## Be3NBi (space group Pmmm)
PET-OMat-S (machine-learned potential) results
ΔE_f: 0.03 eV/atom

## MgHgCd3S5 (space group R3m)
PET-OMat-S (machine-learned potential) results
ΔE_f: -0.69 eV/atom

## Sn2GeSiO8 (space group I-4)
r²SCAN results
ΔE_f: -2.02 eV/atom

## Li2CuBr3 (space group P-3m1)
GGA-PBEsol results
ΔE_f: -1.17 eV/atom

## SiC3O8 (space group P3m1)
SevenNet-l3i5 (machine-learned potential) results
remark: doubtful: it relaxed to a cell whose proportions differ from the given one's by over 8%
ΔE_f: -1.10 eV/atom

## Sn3Si5 (space group P3m1)
r²SCAN+rVV10 results
remark: doubtful: it includes the strain energy of another functional's geometry
ΔE_f: 0.17 eV/atom

## Bi2SbSe3 (space group P-3m1)
PET-OMat-S (machine-learned potential) results
ΔE_f: -0.13 eV/atom

## monoclinic zirconium(IV) oxide (space group P2_1/c)
GGA-PBE results
remark: doubtful: it includes the strain energy of another functional's geometry
ΔE_f: -3.45 eV/atom
measured: formation enthalpy -1100.6 kJ/mol (monoclinic, 298 K)

## PdNi3GeSi (space group P3m1)
revPBE results
remark: doubtful: it includes the strain energy of another functional's geometry
ΔE_f: -0.34 eV/atom

## PbCdSnTe3 (space group Cm)
GGA-PBE results
ΔE_f: -0.39 eV/atom

## Ba2SrHf3O9 (space group P4/mmm)
GGA-PBEsol results
remark: doubtful: it includes the strain energy of another functional's geometry
ΔE_f: -3.47 eV/atom

## PbSnO2 (space group R3m)
MACE-MPA-0 (machine-learned potential) results
ΔE_f: -1.15 eV/atom